DFT results

Task: estimate the r2SCAN result for inverse perovskite La3InO (+2.25% strain along [110], no Poisson relaxation).
Answer: electronic DOS in a window of about ±0.2 eV centered on the Fermi energy 0.607 states/eV per atom, E_strain 4.944 meV per atom and applied uniaxial stress (σ > 0 for tension) 2.566 GPa

Q: What does PBEsol give for TaNb2 in Cmmm, #65?
A: The lowest optical-branch frequency at the BZ center (negative for an imaginary mode) is 98.04 cm-1.

Q: What does SevenNet-0 (machine-learned potential) give for CaSr3Zn2 in P4mm, #99?
A: The lowest optical-branch frequency at the BZ center (negative for an imaginary mode) is 29.24 cm-1.

Q: What does rev-vdW-DF2 give for BaCaZnSe3 in Cmcm?
A: The calculated electronic band gap is 1.84 eV.